Computed values

At the ωB97M-V//ωB97X-D3(BJ) level, the gas-phase dissociative electron attachment e⁻ + Hf(OMe)4(py) → Hf(OMe)3(py) + OCH3⁻ (py: pyridine) (remark: not checked against measurements) shows a thermochemical threshold at 0 K of 2.89 eV. According to B2GP-PLYP-D3(BJ)//ωB97X-D3(BJ), the gas-phase ion-pair formation e⁻ + Me2NNH2 → NMe2⁺ (rearranged) + NH2⁻ + e⁻ (parent molecule: 1,1-dimethylhydrazine) (remark: not checked against measurements) has a thermochemical threshold at 0 K of 7.58 eV. According to PBE0-D3(BJ)//ωB97X-D3(BJ), the gas-phase dissociative ionization e⁻ + ScPhCl2 → ScPhCl⁺ + Cl + 2 e⁻ (remark: not checked against measurements) has a thermochemical threshold at 0 K of 11.29 eV. According to CCSD(T)//ωB97X-D3(BJ), the gas-phase dissociative ionization e⁻ + AlH2(NMe2) → AlH2 + NMe2⁺ (rearranged) + 2 e⁻ (remark: not checked against measurements) has a thermochemical threshold at 0 K of 9.86 eV. At the CCSD(T)//ωB97X-D3(BJ) level, the gas-phase dissociative ionization e⁻ + SiMe2(OtBu) → SiMe2⁺ + OtBu + 2 e⁻ (remark: not checked against measurements) shows a thermochemical threshold at 0 K of 11.69 eV. At the ωB97M-V//ωB97X-D3(BJ) level, the gas-phase ion-pair formation e⁻ + MnCp(CO)(N2) → MnCp(CO)⁻ + N2⁺ + e⁻ (remark: not checked against measurements; a ground state's spin is unsure; spin-contaminated) shows a thermochemical threshold at 0 K of 15.60 eV. At the CCSD(T)//ωB97X-D3(BJ) level, the gas-phase dissociative electron attachment e⁻ + CuCp(PH3) → CuCp⁻ + PH3 (remark: not checked against measurements; a structure keeps a stray imaginary mode) shows a thermochemical threshold at 0 K of 1.12 eV. According to PBE0-D3(BJ)//ωB97X-D3(BJ), the gas-phase dissociative electron attachment e⁻ + LaEt2(OH) → LaEt2 + OH⁻ (remark: not checked against measurements) has a thermochemical threshold at 0 K of 3.60 eV. At the CCSD(T)//ωB97X-D3(BJ) level, the electron-induced heterolytic cleavage MoF<sub>5</sub>(SH) → MoF<sub>4</sub>(SH)⁺ + F⁻ in the gas phase (remark: not checked against measurements; some of this molecule's thresholds have a large triples correction) shows a thermochemical threshold at 0 K of 9.35 eV. According to B2GP-PLYP-D3(BJ)//ωB97X-D3(BJ), the gas-phase ion-pair formation e⁻ + SeMe(tBu) → Se(tBu)⁻ + CH3⁺ + e⁻ (remark: not checked against measurements) has a thermochemical threshold at 0 K of 10.51 eV. According to r2SCAN-D4//ωB97X-D3(BJ), the gas-phase ion-pair formation e⁻ + Hf(NMe2)3(SMe) → Hf(NMe2)2(SMe)⁺ + NMe2⁻ + e⁻ (remark: not checked against measurements) has a thermochemical threshold at 0 K of 9.12 eV. At the ωB97M-V//ωB97X-D3(BJ) level, the gas-phase dissociative ionization e⁻ + NbCl5(NMe3) → NbCl4(NMe3) + Cl⁺ + 2 e⁻ (remark: not checked against measurements) shows a thermochemical threshold at 0 K of 15.55 eV. At the CCSD(T)//ωB97X-D3(BJ) level, the gas-phase dissociative ionization e⁻ + Ge(OH)(Me-amd) → Ge(Me-amd)⁺ + OH + 2 e⁻ (Me-amd: N,N'-dimethylacetamidinato) (remark: not checked against measurements) shows a thermochemical threshold at 0 K of 9.89 eV. According to ωB97M-V//ωB97X-D3(BJ), the gas-phase dissociative ionization e⁻ + La(NH2)(OEt)2 → La(NH2)(OEt) + OEt⁺ (rearranged) + 2 e⁻ (remark: not checked against measurements) has a thermochemical threshold at 0 K of 10.99 eV. According to B2GP-PLYP-D3(BJ)//ωB97X-D3(BJ), the gas-phase dissociative electron attachment e⁻ + SbH(NEtMe)2 → SbH(NEtMe) + NEtMe⁻ (remark: not checked against measurements) has a thermochemical threshold at 0 K of 1.59 eV. According to PBE0-D3(BJ)//ωB97X-D3(BJ), the gas-phase dissociative ionization e⁻ + Cu(nacnac)(OH2) → Cu(OH2) + nacnac⁺ (rearranged) + 2 e⁻ (nacnac: N,N'-dimethyl-2,4-pentanediiminato) (remark: not checked against measurements) has a thermochemical threshold at 0 K of 7.85 eV. According to B2GP-PLYP-D3(BJ)//ωB97X-D3(BJ), the gas-phase dissociative electron attachment e⁻ + MnCp(CO)(PH3) → Mn(CO)(PH3)⁻ + Cp (remark: not checked against measurements; a ground state's spin is unsure; spin-contaminated) has a thermochemical threshold at 0 K of 3.36 eV. According to PBE0-D3(BJ)//ωB97X-D3(BJ), the EI channel yielding rearranged [N(Si(CH3)3)2]⁺ and neutral TiCl<sub>3</sub> from gas-phase TiCl<sub>3</sub>(N(Si(CH3)3)2), with 2 electrons outgoing (hmds: bis(trimethylsilyl)amido) (remark: not checked against measurements) has a thermochemical threshold at 0 K of 9.29 eV. According to B2GP-PLYP-D3(BJ)//ωB97X-D3(BJ), the gas-phase dissociative ionization e⁻ + Sb(OH)(OiPr)2 → Sb(OiPr)2 + OH⁺ + 2 e⁻ (remark: not checked against measurements) has a thermochemical threshold at 0 K of 16.75 eV. At the CCSD(T)//ωB97X-D3(BJ) level, the reaction CoBr(CO)<sub>3</sub>(g) + e⁻ → CoBr(CO)<sub>2</sub>⁺(g) + CO(g) + 2e⁻ (remark: not checked against measurements; some of this molecule's thresholds have a large triples correction; a ground state's spin is unsure) shows a thermochemical threshold at 0 K of 9.71 eV. According to r2SCAN-D4//ωB97X-D3(BJ), the gas-phase dissociative ionization e⁻ + NiCl2(tmeda) → NiCl(tmeda)⁺ + Cl + 2 e⁻ (tmeda: tetramethylethylenediamine) (remark: not checked against measurements) has a thermochemical threshold at 0 K of 9.67 eV. According to B2GP-PLYP-D3(BJ)//ωB97X-D3(BJ), the gas-phase dissociative electron attachment e⁻ + SbMe2(OSiMe3) → SbMe2⁻ + OSiMe3 (remark: not checked against measurements) has a thermochemical threshold at 0 K of 3.01 eV. According to B2GP-PLYP-D3(BJ)//ωB97X-D3(BJ), the gas-phase dissociative electron attachment e⁻ + Sc(OH)(OiPr)2 → Sc(OiPr)2 + OH⁻ (remark: not checked against measurements) has a thermochemical threshold at 0 K of 3.68 eV. At the r2SCAN-D4//ωB97X-D3(BJ) level, the gas-phase dissociative ionization e⁻ + IrCp(CO)(thf) → IrCp(CO) + THF⁺ + 2 e⁻ (thf: tetrahydrofuran) (remark: not checked against measurements; a ground state's spin is unsure) shows a thermochemical threshold at 0 K of 9.98 eV.